SH/H-terminated Ge(100)-(2×1) (one of each per dimer, all SH on the same side of the dimer row), band of the Ge-H stretch of GeH bonded to three Ge (4 modes per cell) at the reacting site after the step S-H* + HfCl4 → S-HfCl3* + HCl, slab model with a cell area of 1.3 nm² / PBEsol (remark: the product may have lower forms) / harmonic wavenumber (intensity-weighted mean): 2038 cm-1